According to HSE06+D3(BJ), TaMo₃S₇Te (#156) has a calculated band gap of 0.0 eV.

In experiments on Ar (fcc, Fm-3m), the band gap is 14.2 eV. According to HISS, Ar (argon) (#166) has a calculated band gap of 11.1 eV.